Calculated properties

rev-vdW-DF2//r²SCAN+rVV10 run on rutile-type TiO2(110) fluorinated to 5.2 terminal F and 5.2 bridging F per square nanometer, etch step *TiF + *O + HF(g) + HF(g) → *TiF-F + *O-H + HF(g) (HF splitting its H-F bond over TiF and O, with a second HF as the proton's relay), 1.15 nm² supercell (remark: not checked against measurements; sensitive to the slab's thickness; the surface is metastable, as it has a lower form) finished: barrier height measured from the adsorbed state = 1.23 eV, E_TS − E_separated reactants = 0.67 eV, E_a,rev (from the adsorbed products) = 0.27 eV